Simulation summary

According to HSE06 hybrid DFT, a defect pair of Al at a substitutional site and As at a substitutional site in Ge (at the measured lattice, charge 0, C3v symmetry, local vibrational mode: the 2nd highest of 2, mainly a stretch of As-Al) has a harmonic wavenumber (64-site cell, one k-point) of 349 cm-1.

At the PBEsol ΔSCF on HSE06 geometries level, an O atom (bonded to 2 Si at 1.60 to 1.61 Å with an angle of 148°; 4.8 Å from the defect's centre; 2.5 Å into the amorphous SiO2 from the interface) at an O vacancy (charge 0; 5.4 Å into the amorphous SiO2 from the interface) in a stack of SiO2 on a 4H-SiC(1-100) substrate (remark: atoms' shifts narrowly missed their lab check; one small model of the interface) shows a core-level O 1s binding-energy shift (relative to the same atom without the defect) of -0.07 eV, an initial-state part of the O 1s shift (relative to the same atom without the defect) of -0.04 eV and a final-state (screening) part of the O 1s shift (relative to the same atom without the defect) of -0.03 eV.

At the ωB97X-D3(BJ) level, the gas-phase abstraction Ir(MeCp)(chd) + F → Ir(cyclo[C(CH2)CHCHCHCH])(chd) + HF (chd: 1,3-cyclohexadiene) shows a C-H distance (reacting bond in the first reactant) of 1.10 Å, a C-H Mayer bond order (reacting bond in the first reactant) of 0.96, a Hirshfeld charge on the Ir in the first reactant of 0.15 e and a Hirshfeld charge on the C at the reaction site in the first reactant of -0.11 e.

According to RPBE//r2SCAN+rVV10, the reaction SiH3* → SiH2* + H* (further dissociation; following SiH3(NiPr2) → SiH3* + NiPr2*; the grafted Si is bonded to one O of the surface) on bare (10-10)-oriented wurtzite ZnO substrate (A = 1.34 nm² per surface cell) (remark: not checked against measurements) has a reaction energy of -0.10 eV and a reaction energy (to the product, at the best site found) of -0.51 eV.

At the r2SCAN-D4//ωB97X-D3(BJ) level, the gas-phase abstraction SiH3N(CH3)2 + NH2 → SiH3N(CH2)(CH3) + NH3 shows a reaction enthalpy at 298 K of -65.3 kJ/mol.

According to harmonic transition-state theory on optB88-vdW//rev-vdW-DF2, the reaction Ru(chd)(CO)2* → Ru(chd)(CO)* + CO* on Ru(10-11) (chd: 1,3-cyclohexadiene) (remark: the same calculation in rev-vdW-DF2 missed its lab check on barriers; an adsorbate's ring lies on the surface, and has nearly left its metal; no saddle was found on the path) has a log10 of the backward rate constant in s⁻¹ (300 °C, per site at unit coverages) of 7.4.

According to HSE06 on r2SCAN geometries, an O atom (bonded to 2 Ga and 1 Zn; 3.62 Å from the defect) at an O vacancy (charge 0; the missing O was bonded to 3 In; nearest metals In at 1.8 Å, In at 2.0 Å, In at 2.5 Å, Zn at 3.4 Å and Ga at 3.5 Å) in amorphous oxide with a metal composition of In:Ga:Zn = 2:3:1 (remark: such values missed their lab check; a learned potential made the glass) has a quadrupole coupling C_Q of ¹⁷O of 5.20 MHz.

At the r2SCAN+rVV10 level, interstitial oxygen close to the interface of a-HfO2 on 1L WS2 (3.7 Å into the amorphous HfO2 from interface 2, bonded to 2 Hf at charge 0, bonded to 4 Hf at charge -2, Fermi level at the VBM of monolayer WS2, against O2 molecules) (remark: one site in one model; includes a wider rearrangement of the stack; its depth differs with its charge; not checked against measurements) shows a formation energy (charge -2) of 1.31 eV.

According to HSE06 ΔSCF on r2SCAN geometries, an O atom (neighbours In at 2.06 Å (which has 5 O), Zn at 2.07 Å (5 O), In at 2.19 Å (6 O), In at 2.55 Å (6 O)) in amorphous InGaZnO4 generated with a cooling rate of 3 K/ps (quenched structure 6, no defects) (remark: not checked against measurements; a learned potential made the glass) has a core-level O 1s binding-energy shift (relative to its element's mean in the defect-free film) of -0.69 eV.

At the CCSD(T)//ωB97X-D3(BJ) level, the homogeneous gas-phase protolytic reaction between GeH2Cl2 and H2 producing GeH3Cl and HCl (remark: the same calculation in ωB97M-V missed its lab check on activation energies; its basis overbinds saddles with such heavy atoms, so the barrier is probably too low) shows an activation enthalpy at 298 K (from separated reactants, singlet path) of 213.3 kJ/mol.

At the r2SCAN+rVV10 level, the band of the antisymmetric Si-N stretch of NH2 bonded to two Si (one mode per cell) at the reacting site before the step N-MoCl4* + NH3 → N-MoCl3(NH2)* + HCl (earlier: MoCl5 binds at N-H and loses Cl as HCl; one surface proton had also moved) on β-Si3N4(0001) with surface densities of 6.0 nm⁻² for NH2 and 6.0 nm⁻² for NH (in-plane cell area of 1.5 nm²) (remark: such values missed their lab check in r2SCAN+rVV10; less sure, as it couples to atoms that were held) shows a harmonic wavenumber of 713 cm-1 and a harmonic wavenumber with D in place of H of 664 cm-1.

At the r2SCAN ΔSCF level, an O atom (bonded to 2 Al at 1.77 to 1.87 Å and 1 W at 2.53 Å; bonded to the added W; 4.6 Å into the amorphous Al2O3 from the electrode's outer plane) at W on Al's site (2.4 Å into the amorphous Al2O3 from the electrode's outer plane) in a stack of W(110)/amorphous Al2O3/W(110) with an excess of 6.2 O atoms nm⁻² (remark: atoms' shifts narrowly missed their lab check; one small model of the interface; the stack has a lower, rebuilt form; includes a wider rearrangement of the stack; the oxide's binding energies are probably too high) shows a core-level O 1s binding energy (from the Fermi level, calibrated to one measured line) of 529.93 eV.